Calculated properties

## PdAu2Al6 in Immm, (001) surface, 19.0 Å film
MS0 results
electronic DOS in a window of about ±0.2 eV centered on the Fermi energy: 0.401 states/eV per atom